DFT results

formula & space group & functional & result \\
\hline
wurtzite-stannite Cu2ZnGeS4 & Pmn21 & r²SCAN+rVV10 & min. optical phonon freq. (Γ point) 61 cm⁻¹; highest zone-centre vibrational frequency including the LO shift 403 cm⁻¹ \\
NaZr$_{2}$CO$_{2}$ & P$\bar{3}$m1 & r2SCAN & min. optical phonon freq. (Γ point) 149 cm⁻¹; highest Γ-point phonon frequency without LO–TO splitting 643 cm⁻¹ \\
SnAu$_2$Br$_6$ & No. 70 & r²SCAN+rVV10 & min. optical phonon freq. (Γ point) 21 cm⁻¹; highest zone-centre vibrational frequency including the LO shift 276 cm⁻¹ \\
KBO2 & R-3c & r²SCAN+rVV10 & min. optical phonon freq. (Γ point) 56 cm⁻¹; highest zone-centre vibrational frequency including the LO shift 1550 cm⁻¹ \\
bismuth sulfoiodide (BiSI) & No. 156 & r²SCAN+rVV10 & min. optical phonon freq. (Γ point) 64 cm⁻¹; highest zone-centre vibrational frequency including the LO shift 255 cm⁻¹; average polar-mode frequency ⟨ω⟩ 73 cm⁻¹ \\
ZrAgCsSe$_3$ & No. 63 & r²SCAN+rVV10 & min. optical phonon freq. (Γ point) -72 cm⁻¹; highest zone-centre vibrational frequency including the LO shift 235 cm⁻¹ \\
AlNa$_2$BS$_4$ & No. 13 & r²SCAN+rVV10 & min. optical phonon freq. (Γ point) 20 cm⁻¹; highest zone-centre vibrational frequency including the LO shift 714 cm⁻¹; average polar-mode frequency ⟨ω⟩ 24 cm⁻¹ \\
Au$_3$CsSe$_2$ & No. 164 & r²SCAN+rVV10 & min. optical phonon freq. (Γ point) 42 cm⁻¹; highest zone-centre vibrational frequency including the LO shift 245 cm⁻¹ \\
LiAsTe$_2$ & No. 166 & r²SCAN+rVV10 & min. optical phonon freq. (Γ point) -22 cm⁻¹; highest zone-centre vibrational frequency including the LO shift 298 cm⁻¹ \\
Sn$_2$SiS$_4$ & No. 4 & r²SCAN+rVV10 & min. optical phonon freq. (Γ point) 29 cm⁻¹; highest zone-centre vibrational frequency including the LO shift 559 cm⁻¹ \\
Sn$_6$Ba$_3$As$_4$S$_{15}$ & No. 160 & r²SCAN+rVV10 & min. optical phonon freq. (Γ point) -14 cm⁻¹; highest zone-centre vibrational frequency including the LO shift 366 cm⁻¹ \\
Be$_3$SrP$_3$ & No. 223 & PBEsol & min. optical phonon freq. (Γ point) 56 cm⁻¹; highest Γ-point phonon frequency without LO–TO splitting 644 cm⁻¹; vibrational frequency of strontium moving in phase with its own copies 59 cm⁻¹ \\
P$_2$Te$_4$O$_{13}$ & No. 14 & r²SCAN+D4 & min. optical phonon freq. (Γ point) 31 cm⁻¹; highest zone-centre vibrational frequency including the LO shift 1197 cm⁻¹; minimum eigenvalue of the static dielectric tensor 15.88 \\
PbTlSe$_2$ & No. 65 & r2SCAN & min. optical phonon freq. (Γ point) 31 cm⁻¹; highest Γ-point phonon frequency without LO–TO splitting 151 cm⁻¹ \\
KAlSi2O6 & I41/a & r²SCAN+rVV10 & min. optical phonon freq. (Γ point) 28 cm⁻¹; highest zone-centre vibrational frequency including the LO shift 1160 cm⁻¹ \\
CdTl$_2$Se$_2$ & No. 72 & r²SCAN+rVV10 & min. optical phonon freq. (Γ point) 23 cm⁻¹; highest phonon frequency 189 cm⁻¹ \\
NbS$_2$Br$_2$ & No. 12 & r²SCAN+rVV10 & min. optical phonon freq. (Γ point) 69 cm⁻¹; highest zone-centre vibrational frequency including the LO shift 595 cm⁻¹ \\
LiY3SiSe7 & P63 & r²SCAN+rVV10 & min. optical phonon freq. (Γ point) 47 cm⁻¹; highest zone-centre vibrational frequency including the LO shift 450 cm⁻¹; average polar-mode frequency ⟨ω⟩ 125 cm⁻¹ \\
yttrium oxybromide (YOBr) & No. 129 & r²SCAN+D4 & min. optical phonon freq. (Γ point) 73 cm⁻¹; highest zone-centre vibrational frequency including the LO shift 600 cm⁻¹; minimum eigenvalue of the static dielectric tensor 5.69 \\
lead iodide (PbI$_2$) & No. 12 & r²SCAN+rVV10 & min. optical phonon freq. (Γ point) 20 cm⁻¹; highest zone-centre vibrational frequency including the LO shift 118 cm⁻¹; minimum eigenvalue of the static dielectric tensor 14.78 \\
ScRbTe$_4$ & No. 125 & r²SCAN+rVV10 & min. optical phonon freq. (Γ point) 54 cm⁻¹; highest zone-centre vibrational frequency including the LO shift 219 cm⁻¹ \\
Li4Sr3CaAs4 & P63mc & r²SCAN+rVV10 & min. optical phonon freq. (Γ point) 17 cm⁻¹; highest phonon frequency 443 cm⁻¹ \\
PbCsCl$_2$F & No. 38 & r²SCAN+rVV10 & min. optical phonon freq. (Γ point) 25 cm⁻¹; highest zone-centre vibrational frequency including the LO shift 330 cm⁻¹; average polar-mode frequency ⟨ω⟩ 65 cm⁻¹ \\
LaBr$_3$Cl$_2$O$_4$ & No. 2 & r²SCAN+rVV10 & min. optical phonon freq. (Γ point) -22 cm⁻¹; highest zone-centre vibrational frequency including the LO shift 834 cm⁻¹ \\
Na2SrSnS4 & Fmm2 & r²SCAN+rVV10 & min. optical phonon freq. (Γ point) 51 cm⁻¹; highest zone-centre vibrational frequency including the LO shift 382 cm⁻¹ \\
AuNaTe & No. 11 & r²SCAN+rVV10 & min. optical phonon freq. (Γ point) 30 cm⁻¹; highest zone-centre vibrational frequency including the LO shift 203 cm⁻¹ \\
Li3AlF6 & Fm-3m & r²SCAN+rVV10 & min. optical phonon freq. (Γ point) -213 cm⁻¹; highest zone-centre vibrational frequency including the LO shift 765 cm⁻¹ \\
RaIF & No. 129 & r²SCAN+rVV10 & min. optical phonon freq. (Γ point) 59 cm⁻¹; highest zone-centre vibrational frequency including the LO shift 287 cm⁻¹; average polar-mode frequency ⟨ω⟩ 91 cm⁻¹ \\
HgLi$_2$SCl$_2$ & No. 36 & r²SCAN+rVV10 & min. optical phonon freq. (Γ point) 33 cm⁻¹; highest zone-centre vibrational frequency including the LO shift 428 cm⁻¹; average polar-mode frequency ⟨ω⟩ 59 cm⁻¹ \\
monoclinic arsenic triselenide & - & r²SCAN+rVV10 & min. optical phonon freq. (Γ point) 20 cm⁻¹; highest zone-centre vibrational frequency including the LO shift 282 cm⁻¹ \\
LuLi$_3$F$_6$ & No. 12 & r²SCAN+rVV10 & min. optical phonon freq. (Γ point) 115 cm⁻¹; highest zone-centre vibrational frequency including the LO shift 651 cm⁻¹ \\
molybdenum trioxide (MoO$_3$) & No. 63 & r²SCAN+rVV10 & min. optical phonon freq. (Γ point) 94 cm⁻¹; highest zone-centre vibrational frequency including the LO shift 1000 cm⁻¹; average polar-mode frequency ⟨ω⟩ 130 cm⁻¹ \\